Relaxed structures from a DFT study of these cases:
- H2 adsorbed on Si(100)-(2×1), with one H on each dimer atom, carrying the product of MoOF4 → MoOF4* (with new covalent bonds, with further changes of bonds)
- the reaction MoF4(μ-O)* + H2 → MoHF3(μ-O)* + HF on Si(100)-(2×1), with one H on each dimer atom, carrying the product of MoOF4 → MoOF4* (with new covalent bonds, with further changes of bonds)

They can include metastable forms and reference structures, such as a clean host or a free molecule. Learned potentials proposed many of the starting structures, and made any amorphous part.

A slab (F4H26MoOSi56), relaxed in r2SCAN+rVV10 with the first 32 atoms held:
88
Lattice="10.8715 0 0 0 10.8715 0 0 0 30" pbc="T T F"
H 0.806 0.806 6.005
H 6.239 0.804 6
H 1.912 1.912 6.005
H 7.35 1.914 6
H 3.524 3.524 6.005
H 8.957 3.522 6
H 4.63 4.63 6.005
H 10.068 4.632 6
H 0.804 6.239 6
H 6.242 6.242 6.005
H 7.348 7.348 6.005
H 1.914 7.35 6
H 3.522 8.957 6
H 8.959 8.959 6.005
H 4.632 10.068 6
H 10.066 10.066 6.005
Si 0 0 6.928
Si 5.436 0 6.928
Si 2.718 2.718 6.928
Si 8.154 2.718 6.928
Si 0 5.436 6.928
Si 5.436 5.436 6.928
Si 2.718 8.154 6.928
Si 8.154 8.154 6.928
Si 4.077 1.359 8.287
Si 9.513 1.359 8.287
Si 1.359 4.077 8.287
Si 6.795 4.077 8.287
Si 4.077 6.795 8.287
Si 9.513 6.795 8.287
Si 1.359 9.513 8.287
Si 6.795 9.513 8.287
Si 8.127 0.025 9.647
Si 5.461 2.693 9.642
Si 10.854 2.726 9.641
Si 8.169 5.432 9.645
Si 2.696 5.457 9.642
Si 0.024 8.129 9.645
Si 5.431 8.171 9.641
Si 2.722 10.856 9.643
Si 4.079 4.074 10.914
Si 9.513 9.513 10.92
Si 1.333 1.34 10.956
Si 9.512 4.075 11.042
Si 6.815 6.821 10.961
Si 4.079 9.511 11.039
Si 6.794 1.361 11.09
Si 1.36 6.791 11.081
Si 2.718 2.712 12.231
Si 5.439 5.437 12.232
Si 8.195 8.192 12.301
Si 10.83 10.843 12.293
Si 2.755 8.152 12.446
Si 8.163 2.746 12.46
Si -0.001 5.398 12.451
Si 5.401 10.866 12.457
Si 9.569 1.328 13.745
Si 3.994 1.433 13.727
Si 1.437 3.991 13.716
Si 6.719 4.156 13.72
Si 4.153 6.712 13.719
Si 9.445 6.797 13.726
Si 6.812 9.445 13.736
Si 1.351 9.584 13.703
Si 4.923 3.231 14.931
Si 3.218 4.928 14.94
Si 7.987 0.157 15.048
Si 2.21 0.516 14.965
Si 0.507 2.226 14.97
Si 7.634 5.928 14.973
Si 5.924 7.632 14.966
Si 0.005 8.16 14.985
H 6.951 1.169 15.43
F 0.967 7.217 15.858
O 10.028 9.072 16.041
H 0.162 2.661 16.349
H 5.29 2.867 16.33
H 2.866 5.281 16.342
H 5.514 8.007 16.348
H 2.595 0.123 16.351
H 8.011 5.522 16.354
H 7.166 10.122 16.754
Mo 8.771 9.912 17.158
F 9.921 0.499 17.419
F 8.086 8.177 17.423
F 8.089 10.436 18.81
H 10.82 9.105 18.865
H 10.277 8.663 19.121

A slab (F4H26MoOSi56), relaxed in r2SCAN+rVV10 with the first 32 atoms held:
88
Lattice="10.8715 0 0 0 10.8715 0 0 0 30" pbc="T T F"
H 0.806 0.806 6.005
H 6.239 0.804 6
H 1.912 1.912 6.005
H 7.35 1.914 6
H 3.524 3.524 6.005
H 8.957 3.522 6
H 4.63 4.63 6.005
H 10.068 4.632 6
H 0.804 6.239 6
H 6.242 6.242 6.005
H 7.348 7.348 6.005
H 1.914 7.35 6
H 3.522 8.957 6
H 8.959 8.959 6.005
H 4.632 10.068 6
H 10.066 10.066 6.005
Si 0 0 6.928
Si 5.436 0 6.928
Si 2.718 2.718 6.928
Si 8.154 2.718 6.928
Si 0 5.436 6.928
Si 5.436 5.436 6.928
Si 2.718 8.154 6.928
Si 8.154 8.154 6.928
Si 4.077 1.359 8.287
Si 9.513 1.359 8.287
Si 1.359 4.077 8.287
Si 6.795 4.077 8.287
Si 4.077 6.795 8.287
Si 9.513 6.795 8.287
Si 1.359 9.513 8.287
Si 6.795 9.513 8.287
Si 8.128 0.025 9.647
Si 5.457 2.697 9.638
Si 10.857 2.721 9.644
Si 8.172 5.432 9.643
Si 2.692 5.462 9.646
Si 0.024 8.13 9.646
Si 5.433 8.168 9.644
Si 2.722 10.853 9.643
Si 4.077 4.077 10.91
Si 9.513 9.512 10.921
Si 1.334 1.33 10.962
Si 9.524 4.085 11.039
Si 6.824 6.82 10.963
Si 4.069 9.501 11.038
Si 6.789 1.365 11.08
Si 1.356 6.798 11.091
Si 2.717 2.712 12.226
Si 5.442 5.437 12.226
Si 8.201 8.194 12.31
Si 10.832 10.824 12.309
Si 8.155 2.764 12.44
Si 5.389 10.87 12.44
Si 10.865 5.41 12.466
Si 2.744 8.16 12.466
Si 3.993 1.43 13.715
Si 9.569 1.355 13.71
Si 1.449 3.999 13.711
Si 6.724 4.16 13.715
Si 4.154 6.704 13.711
Si 6.798 9.457 13.71
Si 9.449 6.822 13.759
Si 1.332 9.576 13.758
Si 4.946 3.208 14.918
Si 3.254 4.899 14.937
Si 7.98 0.173 15.014
Si 2.215 0.529 14.97
Si 0.507 2.237 14.957
Si 7.624 5.938 14.971
Si 5.916 7.647 14.957
Si 0.164 7.99 15.066
H 9.393 9.63 15.113
F 1.283 6.872 15.385
H 6.998 1.157 15.575
H 0.138 2.678 16.33
H 5.316 2.838 16.314
H 5.475 8.016 16.33
H 2.611 0.166 16.36
H 2.94 5.214 16.355
H 7.987 5.542 16.36
O 10.561 8.466 16.553
Mo 9.192 9.832 16.783
F 10.543 0.178 17.105
F 7.977 8.479 17.104
F 8.091 0.057 17.894
H 10.121 8.901 19.161
H 9.632 9.394 19.436

A slab (F4H24MoOSi56, net moment 2 μB), relaxed in r2SCAN+rVV10 with the first 32 atoms held:
86
Lattice="10.8715 0 0 0 10.8715 0 0 0 30" pbc="T T F"
H 0.806 0.806 6.005
H 6.239 0.804 6
H 1.912 1.912 6.005
H 7.35 1.914 6
H 3.524 3.524 6.005
H 8.957 3.522 6
H 4.63 4.63 6.005
H 10.068 4.632 6
H 0.804 6.239 6
H 6.242 6.242 6.005
H 7.348 7.348 6.005
H 1.914 7.35 6
H 3.522 8.957 6
H 8.959 8.959 6.005
H 4.632 10.068 6
H 10.066 10.066 6.005
Si 0 0 6.928
Si 5.436 0 6.928
Si 2.718 2.718 6.928
Si 8.154 2.718 6.928
Si 0 5.436 6.928
Si 5.436 5.436 6.928
Si 2.718 8.154 6.928
Si 8.154 8.154 6.928
Si 4.077 1.359 8.287
Si 9.513 1.359 8.287
Si 1.359 4.077 8.287
Si 6.795 4.077 8.287
Si 4.077 6.795 8.287
Si 9.513 6.795 8.287
Si 1.359 9.513 8.287
Si 6.795 9.513 8.287
Si 8.126 0.027 9.645
Si 5.458 2.696 9.643
Si 10.856 2.726 9.641
Si 8.172 5.43 9.644
Si 2.697 5.457 9.645
Si 0.026 8.128 9.645
Si 5.428 8.169 9.641
Si 2.724 10.853 9.644
Si 4.078 4.075 10.922
Si 9.513 9.513 10.912
Si 1.338 1.34 10.953
Si 9.517 4.078 11.044
Si 6.814 6.816 10.953
Si 4.075 9.508 11.044
Si 6.791 1.363 11.086
Si 1.361 6.792 11.086
Si 2.714 2.712 12.238
Si 5.442 5.439 12.238
Si 8.176 8.202 12.281
Si 10.824 10.849 12.281
Si 8.167 2.748 12.453
Si 0.005 5.402 12.461
Si 2.752 8.148 12.461
Si 5.405 10.859 12.453
Si 9.561 1.328 13.732
Si 4 1.424 13.719
Si 1.447 3.993 13.737
Si 6.729 4.154 13.719
Si 4.161 6.707 13.737
Si 9.421 6.815 13.708
Si 6.826 9.464 13.732
Si 1.339 9.604 13.708
Si 4.951 3.203 14.929
Si 3.256 4.897 14.949
Si 2.215 0.522 14.969
Si 0.5 2.22 14.962
Si 7.631 5.938 14.969
Si 5.934 7.654 14.962
Si 0.077 8.077 14.954
Si 8.113 0.04 15.058
F 1.218 6.936 15.437
H 7.181 0.973 15.756
H 8.868 10.158 16.092
H 5.327 2.827 16.322
H 2.594 0.122 16.354
H 0.128 2.6 16.355
H 2.93 5.224 16.365
H 8.032 5.559 16.354
H 5.553 8.025 16.355
O 10.548 8.478 16.507
Mo 0.757 7.404 17.675
F 2.554 7.9 17.742
F 0.267 5.606 17.754
F 0.184 7.984 19.36

A slab (F3H25MoOSi56, net moment 2 μB), relaxed in r2SCAN+rVV10 with the first 32 atoms held:
86
Lattice="10.8715 0 0 0 10.8715 0 0 0 30" pbc="T T F"
H 0.806 0.806 6.005
H 6.239 0.804 6
H 1.912 1.912 6.005
H 7.35 1.914 6
H 3.524 3.524 6.005
H 8.957 3.522 6
H 4.63 4.63 6.005
H 10.068 4.632 6
H 0.804 6.239 6
H 6.242 6.242 6.005
H 7.348 7.348 6.005
H 1.914 7.35 6
H 3.522 8.957 6
H 8.959 8.959 6.005
H 4.632 10.068 6
H 10.066 10.066 6.005
Si 0 0 6.928
Si 5.436 0 6.928
Si 2.718 2.718 6.928
Si 8.154 2.718 6.928
Si 0 5.436 6.928
Si 5.436 5.436 6.928
Si 2.718 8.154 6.928
Si 8.154 8.154 6.928
Si 4.077 1.359 8.287
Si 9.513 1.359 8.287
Si 1.359 4.077 8.287
Si 6.795 4.077 8.287
Si 4.077 6.795 8.287
Si 9.513 6.795 8.287
Si 1.359 9.513 8.287
Si 6.795 9.513 8.287
Si 8.127 0.026 9.646
Si 5.459 2.694 9.645
Si 10.855 2.723 9.64
Si 8.168 5.435 9.644
Si 2.697 5.456 9.642
Si 0.025 8.128 9.646
Si 5.432 8.17 9.639
Si 2.72 10.857 9.644
Si 4.077 4.075 10.919
Si 9.511 9.512 10.918
Si 1.329 1.338 10.961
Si 9.515 4.077 11.034
Si 6.816 6.824 10.962
Si 4.08 9.512 11.034
Si 6.794 1.36 11.091
Si 1.363 6.789 11.083
Si 2.712 2.713 12.236
Si 5.441 5.439 12.233
Si 8.191 8.197 12.302
Si 10.828 10.831 12.298
Si 10.87 5.395 12.449
Si 2.761 8.153 12.442
Si 8.169 2.754 12.452
Si 5.403 10.857 12.454
Si 9.573 1.335 13.74
Si 3.999 1.434 13.719
Si 1.437 3.996 13.729
Si 6.723 4.158 13.721
Si 4.157 6.714 13.721
Si 9.451 6.805 13.714
Si 6.817 9.45 13.749
Si 1.355 9.573 13.706
Si 4.923 3.233 14.926
Si 3.225 4.93 14.944
Si 7.911 0.246 14.992
Si 2.221 0.508 14.955
Si 0.515 2.215 14.967
Si 7.641 5.939 14.963
Si 5.926 7.638 14.972
Si 0.051 8.111 14.984
H 6.866 1.284 15.23
F 1.049 7.104 15.744
O 10.103 8.964 16.103
H 2.599 0.124 16.346
H 5.286 2.868 16.326
H 0.144 2.59 16.362
H 2.888 5.273 16.352
H 8.025 5.558 16.354
H 5.523 8.003 16.357
H 8.299 10.774 16.404
Mo 9.279 9.327 17.751
F 7.608 8.573 18.066
H 10.143 8.191 18.63
F 9.873 10.81 18.696

A slab (F3H25MoOSi56, net moment 2 μB), relaxed in r2SCAN+rVV10 with the first 32 atoms held:
86
Lattice="10.8715 0 0 0 10.8715 0 0 0 30" pbc="T T F"
H 0.806 0.806 6.005
H 6.239 0.804 6
H 1.912 1.912 6.005
H 7.35 1.914 6
H 3.524 3.524 6.005
H 8.957 3.522 6
H 4.63 4.63 6.005
H 10.068 4.632 6
H 0.804 6.239 6
H 6.242 6.242 6.005
H 7.348 7.348 6.005
H 1.914 7.35 6
H 3.522 8.957 6
H 8.959 8.959 6.005
H 4.632 10.068 6
H 10.066 10.066 6.005
Si 0 0 6.928
Si 5.436 0 6.928
Si 2.718 2.718 6.928
Si 8.154 2.718 6.928
Si 0 5.436 6.928
Si 5.436 5.436 6.928
Si 2.718 8.154 6.928
Si 8.154 8.154 6.928
Si 4.077 1.359 8.287
Si 9.513 1.359 8.287
Si 1.359 4.077 8.287
Si 6.795 4.077 8.287
Si 4.077 6.795 8.287
Si 9.513 6.795 8.287
Si 1.359 9.513 8.287
Si 6.795 9.513 8.287
Si 8.128 0.026 9.647
Si 5.46 2.694 9.645
Si 10.855 2.722 9.64
Si 8.168 5.434 9.645
Si 2.698 5.457 9.642
Si 0.026 8.129 9.647
Si 5.431 8.171 9.64
Si 2.719 10.857 9.645
Si 4.079 4.076 10.92
Si 9.513 9.514 10.918
Si 1.329 1.338 10.963
Si 9.514 4.074 11.034
Si 6.816 6.825 10.962
Si 4.077 9.511 11.034
Si 6.794 1.36 11.091
Si 1.365 6.791 11.083
Si 2.714 2.713 12.234
Si 5.441 5.442 12.236
Si 8.194 8.197 12.298
Si 10.828 10.834 12.302
Si 0 5.393 12.444
Si 2.76 8.155 12.448
Si 8.169 2.751 12.455
Si 5.4 10.856 12.453
Si 9.575 1.336 13.749
Si 3.996 1.432 13.721
Si 1.439 3.996 13.723
Si 6.72 4.155 13.72
Si 4.158 6.717 13.729
Si 9.453 6.8 13.707
Si 6.819 9.452 13.741
Si 1.35 9.574 13.713
Si 4.921 3.232 14.927
Si 3.223 4.93 14.945
Si 7.905 0.246 14.991
Si 2.216 0.511 14.962
Si 0.516 2.225 14.973
Si 7.646 5.934 14.956
Si 5.939 7.639 14.968
Si 0.04 8.108 14.985
H 6.865 1.292 15.218
F 1.042 7.113 15.755
O 10.054 8.94 16.09
H 5.286 2.868 16.327
H 8.03 5.555 16.347
H 2.596 0.127 16.353
H 0.15 2.623 16.36
H 2.88 5.269 16.352
H 5.564 8.01 16.363
H 8.242 10.74 16.407
Mo 9.666 9.727 17.751
F 10.417 0.519 18.106
H 10.787 8.843 18.628
F 8.167 9.106 18.653
